Formula, Space group, Theory, MAE density [MJ/m³], MAE [meV per magnetic atom]
orthorhombic Co3 Ti2 Zr3, No. 63, r2SCAN+SOC, 0.031, 0.026
tetragonal Al2 Cu1 Ni1 Rh4, No. 123, r2SCAN+SOC, -0.39, -0.25
tetragonal Mn4 Nb1 P2, No. 136, r2SCAN+SOC, 0.46, 0.062
tetragonal Co1 Ru2 Ta1, No. 123, r2SCAN+SOC, -1.32, -0.46